| Crystal | Space group | Case | Theory | Remark | Result | lab value |
|---|---|---|---|---|---|---|
| K<sub>4</sub>HgSb<sub>2</sub> | R-3m, No. 166 | - | PBEsol | doubtful | mean high-frequency relative permittivity 5.608; static refractive index n(0) averaged over directions 2.368 | - |
| Ba<sub>2</sub>PdO<sub>4</sub> | Cmmm, No. 65 | - | r2SCAN+D3(BJ) | doubtful | mean high-frequency relative permittivity 4.829; static refractive index n(0) averaged over directions 2.197 | - |
| Ag<sub>2</sub>SiS<sub>3</sub> | Cc, No. 9 | - | PBEsol | doubtful | mean high-frequency relative permittivity 7.596; static refractive index n(0) averaged over directions 2.756 | - |
| gallium oxide (Ga<sub>2</sub>O<sub>3</sub>) | Pnma, No. 62 | in the unit cell of Sc<sub>2</sub>O<sub>3</sub> | PBEsol | doubtful: the cells may differ in a second way, such as a distortion that only some of them made, so their differences needn't come from the stated change | mean high-frequency relative permittivity 5.054 | unstrained Ga2O3 (C2/m): electronic permittivity = 3.7 (square of refractive index) |